First-principles data

gaseous GeCl3(OEt), name: trichloro(ethoxy)germane by ωB97X-D3(BJ) → widest angle at germanium between Ge–Cl and Ge–O bonds 111 deg